Calculated properties

According to r2SCAN on r2SCAN+rVV10 geometries, a surface O atom (bonded to Si, and to Zr of the adsorbate; accepting an H bond from O; 0.3 Å above the adsorbate-free surface's top heavy atom) beside reacted Zr(NEtMe)4 (turned into C12H33N4Zr (with H from the slab, on O)) on α-quartz SiO2(0001) with a geminal silanol surface concentration of 9.7 × 10¹⁴ cm⁻² (surface coverage 0.70 nm⁻²) (remark: other products may be lower) has a Q_Bader of O (ground state) of -1.53 e and a q_Bader(O) with the core hole (hole charge included) of -0.88 e.